Calculated properties

[HSE12s] In5Te6 [C2/m]: electronic density of states near the Fermi level (within about 0.4 eV) = 0.268 states/eV per atom
[LAK] SnSi3O8 [Immm]: computed smallest valence-to-conduction band gap at the same k-point = 4.724 eV